Computed values

C4H12F4O2Se2Sn2 [No. 2]; r2SCAN+D3(BJ); longest distance from F to its first shell of neighbours: 2.395 Å
F1 Na2 S2 V1 [No. 12], at 16 GPa; PBEsol; longest distance from F to its first shell of neighbours: 2.178 Å; change in volume: -18.15 %